PBEsol+DMFT run on CoTe (space group P6_3/mmc) finished: largest long-lived d-shell local moment in the paramagnetic state = 0.324 μ_B, maximum equal-time d-shell moment = 1.402 μ_B, quasiparticle mass renormalization = 1.631
r2SCAN run on Ba2STe (space group R-3m) (remark: without LO-TO splitting) finished: ω_max(Γ) = 172 cm⁻¹
PET-OMAD-S+D3(BJ) (machine-learned potential) run on Ca3BAsO3 (space group P6_3/mmc) finished: volume per atom = 15.9 Å³ per atom
rev-vdW-DF2 run on Hf2S3 (space group R-3m) (remark: without LO-TO splitting) finished: ω_max(Γ) = 367 cm⁻¹
PET-MAD-S 1.6+D3(BJ) (machine-learned potential) run on In2Sb2SeSTe4 (space group Cm) finished: volume per atom = 29.5 Å³ per atom
HISS run on AgMn2TlTe4 (space group I-42m) finished: calculated lowest direct band-gap energy E_dir = 1.725 eV, hole effective mass (harmonic mean over directions) = 0.346 m₀, G_VRH = 13.80 GPa, VRH-averaged elastic modulus E = 37.14 GPa, largest local spin magnetic moment μ_spin = 4.662 μ_B, polycrystalline Poisson's ratio ν (Hill average) = 0.346
PBEsol run on GaAlSe3 (space group R32) finished: volume per atom = 20.8 Å³ per atom
r2SCAN run on SrRuIrO6 (space group P312) (remark: doubtful) finished: volume per atom = 13.9 Å³ per atom
r2SCAN run on Cs2Ag2TiSe4 (space group C222) finished: enthalpy of formation = -1.12 eV/atom
HSE06 run on TeSe3O (space group P1), biaxially strained by -1% in the (010) plane (remark: without LO-TO splitting) finished: ω_max(Γ) = 740 cm⁻¹
r2SCAN run on ScIrCoAl (space group I-4m2) finished: density of electronic states g(E) within roughly 0.4 eV on either side of the Fermi level = 0.267 states/eV per atom
TPSS run on CaAu2In (space group Fm-3m) finished: volume per atom = 21.3 Å³ per atom